Simulation summary

(110)-oriented Sb$_{2}$OS$_{2}$ surface (space group No. 36), d$_{slab}$ = 7.4 Å by PBEsol => γ$_{surf}$ 0.26 J/m²